Calculated properties

| Crystal | Symmetry | Case | Theory | Formation energy [eV] |
|---|---|---|---|---|
| GaSe | P-6m2 | neutral Se vacancy (site 1 of 2), 32-atom cell, Ga-rich | MACE-MPA-0+D3(BJ) (machine-learned potential) | 1.67 |